[HSE06-D3(BJ)//r2SCAN+rVV10] low-cristobalite SiO2(101) carrying 4.9 single (Q³) SiOH groups per 100 Å², reaction Ga-O-H* + TiCl4 → Ga-O-TiCl3* + HCl (next cycle's ligand exchange; following O-H* + GaMe3 → O-GaMe2* + CH4 and then O-GaMe2* + H2O → O-GaMe(OH)* + CH4 and then O-GaMe(OH)* + H2O → O-Ga(OH)2* + CH4; the grafted Ga is bonded to one O and one OH of the surface), calculated in a cell of 1.63 square nanometers (remark: the starting surface has a lower form): calculated E_LUMO − E_HOMO of the thin slab before the step (surface states counted) = 7.14 eV, position of the slab's highest filled level on the vacuum scale prior to the reaction step = -8.66 eV, lowest unoccupied energy level of the starting slab with respect to vacuum = -1.53 eV, calculated thin-slab band gap with surface states for the activated complex = 4.13 eV, calculated electronic gap of the thin slab model with its surface states following the reaction and release of any volatile product = 5.40 eV, vacuum-referenced highest occupied level of the reacted slab once any volatile product has desorbed = -9.19 eV
[HSE06-D3(BJ)//r2SCAN+rVV10] slab of Ge(111) whose top-layer atoms are each capped with one H, etch step (*Ge)SiBr3 + HF(g) → *GeH + SiBr3F(g) (HF breaking the last Si-Ge back bond), computational cell spanning 1.25 nm² in the surface plane (remark: its k-points omit Γ, so the gap may be too wide): calculated thin-slab energy gap before the reaction step, taking surface states into account = 1.82 eV, vacuum-referenced highest occupied eigenvalue of the slab prior to the step = -5.15 eV, pre-reaction lowest unoccupied energy level of the slab with respect to vacuum = -3.33 eV, calculated electronic band gap of the thin slab in the transition structure, with surface states included = 1.83 eV, calculated E_LUMO − E_HOMO of the reacted thin slab (surface states counted, any gas product removed) = 1.82 eV, vacuum-referenced energy of the slab's highest occupied state after reaction and desorption of any volatile product = -4.87 eV
[r2SCAN+rVV10] slab of Si(110) whose top-layer atoms are each capped with one H, etch step (*Si)(*SiH)2SiH + H2O(g) + NH3(g) → (*Si)(*SiH)2Si(OH) + H2(g) + NH3(g) (H2O replacing H, with NH3 as the proton's relay), computational cell spanning 1.25 nm² in the surface plane (remark: its k-points omit Γ, so the gap may be too wide): calculated thin-slab energy gap before the reaction step, taking surface states into account = 2.07 eV, calculated electronic band gap of the thin slab in the transition structure, with surface states included = 1.94 eV, calculated E_LUMO − E_HOMO of the reacted thin slab (surface states counted, any gas product removed) = 2.07 eV
[HSE06-D3(BJ)//r2SCAN+rVV10] amorphous Si3N4 substrate covered with NH2 at 4.3 per nm² and NH at 4.3 per nm², etch step (*N)SiF3 + HCl(g) → *NH + SiClF3(g) (HCl breaking the last Si-N back bond; once the site has reacted with 2 HF), initial coordination shell of the reacting Si: 3 F at 1.57, 1.58 and 1.59 Å plus 1 N at 1.68 Å, scissile bond 1.68 Å, supercell area 1.16 nm² (remark: its edge-sharing tetrahedra may be unusually reactive; one patch of a glass that a learned potential made; one site of one small amorphous model; the reference surface relaxed to a lower form; the surface is metastable, as it has a lower form): calculated E_LUMO − E_HOMO of the reacted thin slab (surface states counted, any gas product removed) = 4.36 eV, vacuum-referenced energy of the slab's highest occupied state after reaction and desorption of any volatile product = -5.18 eV, vacuum-referenced energy of the slab's lowest unoccupied state after reaction and desorption of any volatile product = -0.82 eV